Computed values

Crystal  Space group  Case  Method  Remark  Result
zinc-blende AlP  F-43m  at 6 GPa  PBEsol  -  atomic volume 19.2 A^3/atom
CaH<sub>2</sub>O<sub>2</sub>  -  sheet  MACE-MPA-0 (machine-learned potential)  without LO-TO splitting  highest optical phonon frequency at Γ 3823 cm-1
InGaTe<sub>2</sub>  P4/mmm, No. 123  -  r2SCAN+D3(BJ)  -  atomic volume 27.4 A^3/atom
Ba2TaSnO6  P4/mmm  +3% biaxial strain in the (001) plane  PBEsol  -  ε<sub>⊥</sub> (normal to the (001) plane) -1.203 %
Pb<sub>2</sub>Cd  I4/mmm, No. 139  -  PBEsol  doubtful  density of states within about 0.2 eV of the Fermi energy 0.376 states/eV per atom
pyrite-type HAlO<sub>2</sub>  -  ε_[001] = +0.8%, uniaxial  SCAN  -  hole eff. mass (directional harmonic avg.) 1.125 mₑ; strain energy E<sub>s</sub> 0.449 meV per atom; σ<sub>uniaxial</sub> (tensile > 0) 3.466 GPa
SbTe<sub>4</sub>  P4/mcc, No. 124  +0.8% equibiaxial strain in (001)  PET-OMat-S (machine-learned potential)  -  atomic volume 34.5 A^3/atom
MoRu  P-6m2, No. 187  ε_[11-20] = -1%, uniaxial  MACE-MPA-0 (machine-learned potential)  -  atomic volume 14.8 A^3/atom
ZnGeBr6  -  sheet  LDA  without LO-TO splitting  highest optical phonon frequency at Γ 271 cm-1
Li<sub>2</sub>CdSiTe<sub>4</sub>  I-4, No. 82  under +4.5% shear between [100] and [001]  HSE06  -  theoretical band gap 2.29 eV
WVSe<sub>4</sub>  -  sheet, constrained to the WMoSe<sub>4</sub> lattice  PBEsol  -  net spin moment 0.12 μ_B/atom
Sc<sub>3</sub>Ga<sub>2</sub>AlN<sub>6</sub>  Cm, No. 8  +0.8% equibiaxial strain in (100)  PBEsol0  -  theoretical band gap 4.13 eV